First-principles data

We ran PET-OMat-S (machine-learned potential) on IrAuCu2 in R3m (on the lattice of NiAuCu2) (remark: without LO-TO splitting) and found that its top zone-centre optical mode is 291 cm^-1.

When double perovskite Ba2InTaO6 is calculated with r²SCAN (remark: without LO-TO splitting), the top zone-centre optical mode is 817 cm^-1.

When zinc-blende InBi is calculated with GGA-PBEsol (remark: without LO-TO splitting), the top zone-centre optical mode is 140 cm^-1.

When ZrRu4Zn2Ge in No. 123 is calculated with GGA-PBEsol (remark: without LO-TO splitting), the top zone-centre optical mode is 264 cm^-1.

When B2NP in No. 156 is calculated with WC (remark: without LO-TO splitting), the top zone-centre optical mode is 1001 cm^-1.

We ran PET-MAD-S 1.6+D3(BJ) (machine-learned potential) on SrIn2S4 in No. 97 (remark: without LO-TO splitting) and found that its top zone-centre optical mode is 357 cm^-1.

When ZrIrAuAl in No. 216 is calculated with HSE12s (remark: without LO-TO splitting), the top zone-centre optical mode is 238 cm^-1.

When Rb2AlF6 in No. 164 (on the lattice of K2AlF6) is calculated with SevenNet-l3i5 (machine-learned potential) (remark: without LO-TO splitting), the top zone-centre optical mode is 505 cm^-1.

We ran r²SCAN on LaZn3In in No. 107 (remark: without LO-TO splitting) and found that its top zone-centre optical mode is 185 cm^-1.

We ran GGA-PBEsol on TiPb in No. 63 (remark: without LO-TO splitting) and found that its top zone-centre optical mode is 247 cm^-1.

We ran GGA-PBEsol on W2GaC in No. 160 (+2.4% biaxial strain in the (0001) plane) (remark: without LO-TO splitting) and found that its top zone-centre optical mode is 640 cm^-1.

We ran GGA-PBEsol on PtPd6Ag in No. 225 (remark: without LO-TO splitting) and found that its top zone-centre optical mode is 235 cm^-1.